DFT results

Conduction-band electrons in Al2 Hf1 O5 in Cmcm was studied in r2SCAN + spin-orbit coupling, where its Seebeck coefficient at 900 K (doping 1e+18 per cm³) equals -751 μV/K, its Seebeck coefficient at 900 K (doping 1e+19 per cm³) equals -553 μV/K, its Seebeck coefficient at 900 K (doping 1e+20 per cm³) equals -355 μV/K and its Seebeck coefficient at 900 K (doping 1e+21 per cm³) equals -164 μV/K. Within HSE06 + spin-orbit coupling, conduction-band electrons in MgMoO4·H2O in P-1 is found to have a Seebeck coefficient at 900 K (doping 1e+18 per cm³) of -822 μV/K, a Seebeck coefficient at 900 K (doping 1e+19 per cm³) of -624 μV/K, a Seebeck coefficient at 900 K (doping 1e+20 per cm³) of -426 μV/K and a Seebeck coefficient at 900 K (doping 1e+21 per cm³) of -230 μV/K. Conduction-band electrons in F2 In1 in C2/c was studied in HSE06 + spin-orbit coupling, where its Seebeck coefficient at 900 K (doping 1e+18 per cm³) equals -553 μV/K, its Seebeck coefficient at 900 K (doping 1e+19 per cm³) equals -356 μV/K and its Seebeck coefficient at 900 K (doping 1e+20 per cm³) equals -171 μV/K. Conduction-band electrons in alpha-molybdenum disilicide was studied in HSE06 + spin-orbit coupling, where its Seebeck coefficient at 900 K (doping 1e+18 per cm³) equals 5 μV/K, its Seebeck coefficient at 900 K (doping 1e+19 per cm³) equals 5 μV/K, its Seebeck coefficient at 900 K (doping 1e+20 per cm³) equals 5 μV/K and its Seebeck coefficient at 900 K (doping 1e+21 per cm³) equals -9 μV/K. Conduction-band electrons in B1 Se3 Tl3 in P21/m was studied in r2SCAN + spin-orbit coupling (remark: The undoped crystal's own electrons and holes change the coefficient by 10 μV/K or more up to 10¹⁸ per cm³ at 900 K, and the second set's often at heavier doping and lower temperature too. Those values hang on the gap, and on giving electrons and holes the same relaxation time. r2SCAN usually makes a gap too narrow. HSE06 gives these bands a gap of 1.10 eV), where its Seebeck coefficient at 900 K (doping 1e+18 per cm³) equals -527 μV/K, its Seebeck coefficient at 900 K (doping 1e+19 per cm³) equals -448 μV/K, its Seebeck coefficient at 900 K (doping 1e+20 per cm³) equals -254 μV/K and its Seebeck coefficient at 900 K (doping 1e+21 per cm³) equals -88 μV/K. Within r2SCAN + spin-orbit coupling, conduction-band electrons in F5 In1 Mg1 in C2/c is found to have a Seebeck coefficient at 900 K (doping 1e+18 per cm³) of -567 μV/K, a Seebeck coefficient at 900 K (doping 1e+19 per cm³) of -370 μV/K and a Seebeck coefficient at 900 K (doping 1e+20 per cm³) of -183 μV/K. Within HSE06 + spin-orbit coupling, electrons in AsPO5 in P212121 is found to have a Seebeck coefficient at 900 K (doping 1e+18 per cm³) of -549 μV/K, a Seebeck coefficient at 900 K (doping 1e+19 per cm³) of -352 μV/K and a Seebeck coefficient at 900 K (doping 1e+20 per cm³) of -168 μV/K. P-type conduction in Cu2 Sc1 Te4 Y1 in P2/m was studied in HSE06 + spin-orbit coupling, where its Seebeck coefficient at 900 K (doping 1e+18 per cm³) equals 191 μV/K, its Seebeck coefficient at 900 K (doping 1e+19 per cm³) equals 328 μV/K and its Seebeck coefficient at 900 K (doping 1e+20 per cm³) equals 174 μV/K. Conduction-band electrons in Ba1 O8 P2 Pd1 in C2/m was studied in r2SCAN + spin-orbit coupling (remark: The undoped crystal's own electrons and holes change the coefficient by 10 μV/K or more up to 10¹⁸ per cm³ at 900 K, and the second set's often at heavier doping and lower temperature too. Those values hang on the gap, and on giving electrons and holes the same relaxation time. r2SCAN usually makes a gap too narrow. HSE06 gives these bands a gap of 2.62 eV), where its Seebeck coefficient at 900 K (doping 1e+18 per cm³) equals -698 μV/K, its Seebeck coefficient at 900 K (doping 1e+19 per cm³) equals -585 μV/K, its Seebeck coefficient at 900 K (doping 1e+20 per cm³) equals -388 μV/K and its Seebeck coefficient at 900 K (doping 1e+21 per cm³) equals -189 μV/K. P-type conduction in cubic lead titanate in Pm-3m was studied in r2SCAN + spin-orbit coupling, where its Seebeck coefficient at 900 K (doping 1e+18 per cm³) equals 660 μV/K, its Seebeck coefficient at 900 K (doping 1e+19 per cm³) equals 462 μV/K, its Seebeck coefficient at 900 K (doping 1e+20 per cm³) equals 270 μV/K and its Seebeck coefficient at 900 K (doping 1e+21 per cm³) equals 124 μV/K. Within r2SCAN + spin-orbit coupling, holes in ScAlN2 in Pmc21 is found to have a Seebeck coefficient at 900 K (doping 1e+18 per cm³) of 748 μV/K, a Seebeck coefficient at 900 K (doping 1e+19 per cm³) of 550 μV/K, a Seebeck coefficient at 900 K (doping 1e+20 per cm³) of 355 μV/K and a Seebeck coefficient at 900 K (doping 1e+21 per cm³) of 180 μV/K. P-type conduction in La2 O6 Sc1 Y1 in P21/c was studied in r2SCAN + spin-orbit coupling, where its Seebeck coefficient at 900 K (doping 1e+18 per cm³) equals 846 μV/K, its Seebeck coefficient at 900 K (doping 1e+19 per cm³) equals 647 μV/K, its Seebeck coefficient at 900 K (doping 1e+20 per cm³) equals 449 μV/K and its Seebeck coefficient at 900 K (doping 1e+21 per cm³) equals 252 μV/K. Conduction-band electrons in As1 Co1 O4 in I41md was studied in r2SCAN+U + spin-orbit coupling, where its Seebeck coefficient at 900 K (doping 1e+18 per cm³) equals -800 μV/K, its Seebeck coefficient at 900 K (doping 1e+19 per cm³) equals -602 μV/K, its Seebeck coefficient at 900 K (doping 1e+20 per cm³) equals -406 μV/K and its Seebeck coefficient at 900 K (doping 1e+21 per cm³) equals -224 μV/K. P-type conduction in Cd1 Sn1 Yb1 in P-62m was studied in r2SCAN + spin-orbit coupling (remark: The undoped crystal's own electrons and holes change the coefficient by 10 μV/K or more up to 10²¹ per cm³ at 300 K, up to 10²¹ at 600 K and up to 10²¹ at 900 K, and the second set's often at heavier doping and lower temperature too. Those values, of which some even have their sign reversed, hang on the overlap, and on giving electrons and holes the same relaxation time. r2SCAN can close a real gap), where its Seebeck coefficient at 900 K (doping 1e+18 per cm³) equals -100 μV/K, its Seebeck coefficient at 900 K (doping 1e+19 per cm³) equals -101 μV/K, its Seebeck coefficient at 900 K (doping 1e+20 per cm³) equals -102 μV/K and its Seebeck coefficient at 900 K (doping 1e+21 per cm³) equals -112 μV/K. Conduction-band electrons in Cs3 H5 Pt1 in P4/mbm was studied in r2SCAN + spin-orbit coupling, where its Seebeck coefficient at 900 K (doping 1e+18 per cm³) equals -681 μV/K, its Seebeck coefficient at 900 K (doping 1e+19 per cm³) equals -483 μV/K, its Seebeck coefficient at 900 K (doping 1e+20 per cm³) equals -287 μV/K and its Seebeck coefficient at 900 K (doping 1e+21 per cm³) equals -107 μV/K. Electrons in Ba3Zn6Si4TeO20 in C2/m was studied in r2SCAN + spin-orbit coupling, where its Seebeck coefficient at 900 K (doping 1e+18 per cm³) equals -532 μV/K, its Seebeck coefficient at 900 K (doping 1e+19 per cm³) equals -335 μV/K and its Seebeck coefficient at 900 K (doping 1e+20 per cm³) equals -152 μV/K. P-type conduction in CsC4O3N2H4I in P-1 was studied in r2SCAN + spin-orbit coupling, where its Seebeck coefficient at 900 K (doping 1e+18 per cm³) equals 758 μV/K, its Seebeck coefficient at 900 K (doping 1e+19 per cm³) equals 560 μV/K, its Seebeck coefficient at 900 K (doping 1e+20 per cm³) equals 361 μV/K and its Seebeck coefficient at 900 K (doping 1e+21 per cm³) equals 160 μV/K. Within r2SCAN + spin-orbit coupling, conduction-band electrons in sodium disilicate (Na2Si2O5) in P21/c is found to have a Seebeck coefficient at 900 K (doping 1e+18 per cm³) of -548 μV/K, a Seebeck coefficient at 900 K (doping 1e+19 per cm³) of -351 μV/K and a Seebeck coefficient at 900 K (doping 1e+20 per cm³) of -166 μV/K. P-type conduction in rubidium tetrafluoroberyllate (Rb2BeF4) in Pnma was studied in r2SCAN + spin-orbit coupling (remark: The holes are so heavy that they may hop rather than move in bands, which the calculation assumes), where its Seebeck coefficient at 900 K (doping 1e+18 per cm³) equals 909 μV/K, its Seebeck coefficient at 900 K (doping 1e+19 per cm³) equals 710 μV/K, its Seebeck coefficient at 900 K (doping 1e+20 per cm³) equals 512 μV/K and its Seebeck coefficient at 900 K (doping 1e+21 per cm³) equals 314 μV/K. Within HSE06 + spin-orbit coupling, holes in HgCd3S4 in Pmn21 is found to have a Seebeck coefficient at 900 K (doping 1e+18 per cm³) of 722 μV/K, a Seebeck coefficient at 900 K (doping 1e+19 per cm³) of 524 μV/K, a Seebeck coefficient at 900 K (doping 1e+20 per cm³) of 328 μV/K and a Seebeck coefficient at 900 K (doping 1e+21 per cm³) of 146 μV/K. Within DFT-HSE06, conduction-band electrons in Cs1 Nd1 O7 Ta2 in P4/mmm is found to have a Seebeck coefficient at 900 K (doping 1e+18 per cm³) of -578 μV/K, a Seebeck coefficient at 900 K (doping 1e+19 per cm³) of -380 μV/K, a Seebeck coefficient at 900 K (doping 1e+20 per cm³) of -189 μV/K and a Seebeck coefficient at 900 K (doping 1e+21 per cm³) of -55 μV/K. Within HSE06 + spin-orbit coupling, p-type conduction in Ba2 O6 Sn1 Zr1 in Fm-3m is found to have a Seebeck coefficient at 900 K (doping 1e+18 per cm³) of 842 μV/K, a Seebeck coefficient at 900 K (doping 1e+19 per cm³) of 643 μV/K, a Seebeck coefficient at 900 K (doping 1e+20 per cm³) of 445 μV/K and a Seebeck coefficient at 900 K (doping 1e+21 per cm³) of 247 μV/K. Conduction-band electrons in Al2 O7 Si2 in C2/m was studied in HSE06 + spin-orbit coupling, where its Seebeck coefficient at 900 K (doping 1e+18 per cm³) equals -526 μV/K, its Seebeck coefficient at 900 K (doping 1e+19 per cm³) equals -329 μV/K and its Seebeck coefficient at 900 K (doping 1e+20 per cm³) equals -149 μV/K. Within r2SCAN + spin-orbit coupling, p-type conduction in Ag2 Ge1 Hg1 S2 Se2 in Fmm2 (remark: The undoped crystal's own electrons and holes change the coefficient by 10 μV/K or more up to 10¹⁸ per cm³ at 300 K, up to 10¹⁹ at 600 K and up to 10²⁰ at 900 K, and the second set's often at heavier doping and lower temperature too. Those values, of which some even have their sign reversed, hang on the gap, and on giving electrons and holes the same relaxation time. r2SCAN usually makes a gap too narrow. HSE06 gives these bands a gap of 0.82 eV) is found to have a Seebeck coefficient at 900 K (doping 1e+18 per cm³) of -88 μV/K, a Seebeck coefficient at 900 K (doping 1e+19 per cm³) of -13 μV/K, a Seebeck coefficient at 900 K (doping 1e+20 per cm³) of 303 μV/K and a Seebeck coefficient at 900 K (doping 1e+21 per cm³) of 166 μV/K.